{"compound": "Al4Ni2RhIr", "system": "(11-20)-oriented slab, approximately 8 Å thick, {110} in cubic notation, with silver replacing the outermost aluminum", "method": "GGA-PBEsol", "mean distance to the nearest neighbour [Å]": 2.469, "height between the outermost atoms [Å]": 7.053, "distance from a replaced site to the nearest atom of the rest of the film [Å]": 2.584}
{"compound": "Pd2MgCa2", "space_group": "Immm, No. 71", "system": "(010) surface, 11.7 Å thick film", "method": "GGA-PBEsol", "density of states within about 0.2 eV of the Fermi level [states/eV per atom]": 0.511}
{"compound": "Ru7Ir5", "space_group": "P3m1", "method": "LDA", "density of states within about 0.4 eV of the Fermi level [states/eV per atom]": 0.845}
{"compound": "CrInCs2I2Cl4", "space_group": "I4/mmm, No. 139", "method": "MACE-MPA-0 (machine-learned potential)", "formation energy [eV per atom]": -1.37}
{"compound": "CdAg2GeSe2Te2", "space_group": "Fmm2, No. 42", "system": "(110) surface, 15.3 Å thick film", "method": "LDA", "ionization potential [eV]": 5.27}
{"compound": "PtCoNi2Ge4", "space_group": "Pm", "method": "GGA-PBEsol", "density of states within about 0.4 eV of the Fermi level [states/eV per atom]": 0.343, "energy of mixing from PtNi3Ge4 and PtCo3Ge4 in the Pm structure [meV/atom]": -16.44}
{"compound": "Al5Sc4Mg", "space_group": "P4/mmm, No. 123", "system": "(101) surface, 12.5 Å thick film", "method": "GGA-PBEsol", "density of states within about 0.2 eV of the Fermi level [states/eV per atom]": 0.798}
{"compound": "GaAgV2", "space_group": "P2_1/m, No. 11", "method": "vdW-DF2", "volume [Å³ per atom]": 16.5}
{"compound": "GaAl3Pd2La2Ge2", "space_group": "C2, No. 5", "method": "vdW-DF-C09", "computed band gap [eV]": 0.00}
{"compound": "VO2", "space_group": "I4/m", "system": "(110) surface, 14.1 Å film", "method": "LDA", "remark": "doubtful: it includes the strain energy of another functional's geometry", "surface energy [J/m²]": 0.56}
{"compound": "Al5Mn", "space_group": "P-62m, No. 189", "system": "(10-10) surface, 12.1 Å thick film", "method": "r²SCAN", "work function [eV]": 3.77}
{"compound": "Ti3Sb", "space_group": "I4/mcm", "system": "(101) surface, 11.6 Å film", "method": "HISS", "computed band gap [eV]": 0.00, "experimental value": "bulk Ti3Sb (phase not stated): band gap = 0 eV (a metal, no gap)"}